Computed values

| Crystal | Case | Theory | Remark | Core-level Mg 2p3/2 binding-energy shift (relative to the substrate's own line) [eV] |
|---|---|---|---|---|
| bare MgO(100) | surface Mg atom (bonded to 5 O, and to Cl of the adsorbate; 0.1 Å above the adsorbate-free surface's top heavy atom; one of 4 alike) beside intact adsorbed TiCl4, coverage 0.71 per nm² | HSE06 ΔSCF on r²SCAN+rVV10 geometries | its lab check passed, but had no case like this; a bond of the surface opens | 0.93 |